[r²SCAN] CoPd2 (#139): Co 3d orbital occupancy per atom = 7.6, centroid of the occupied Co 3d PDOS (E_F = 0) = -2.80 eV, Pd 4d orbital occupancy per atom = 9.3, centroid of the occupied Pd 4d PDOS (E_F = 0) = -2.97 eV